r2SCAN meta-GGA run on a Si dangling bond (backed by three C) near the interface of nitrided SiO2 on the polar faces of 4H-SiC, 0.7 Å into the 4H-SiC from interface 1, the Si face, (0001), of 4H-SiC against nitrided SiO2, total charge +1, reaction: Si-H + H on an anion → bare Si + H2 (remark: one path at one site in one model; only H's modes are counted; the same calculation in HSE06 missed its lab check) finished: zero-point correction to the forward barrier (with hydrogen) = -0.156 eV, zero-point correction to the forward barrier (with deuterium) = -0.110 eV, zero-point correction to the reverse barrier (with hydrogen) = 0.013 eV, zero-point correction to the reverse barrier (with deuterium) = 0.009 eV, zero-point correction to the reaction energy (with hydrogen) = -0.169 eV, zero-point correction to the reaction energy (with deuterium) = -0.120 eV
r2SCAN meta-GGA run on Si dangling bond with mixed back-bonding (two O, one Si) near SiO2-covered Si(110), 1.4 Å into the amorphous SiO2 from interface 1, total charge 0, reaction: Si• + HCl → Si-Cl + H (remark: one path at one site in one model; only H's modes are counted, with one too many at the saddle; not checked against measurements) finished: zero-point correction to the forward barrier (with hydrogen) = -0.123 eV, zero-point correction to the forward barrier (with deuterium) = -0.087 eV, zero-point correction to the reverse barrier (with hydrogen) = 0.036 eV, zero-point correction to the reverse barrier (with deuterium) = 0.026 eV, zero-point correction to the reaction energy (with hydrogen) = -0.160 eV, zero-point correction to the reaction energy (with deuterium) = -0.113 eV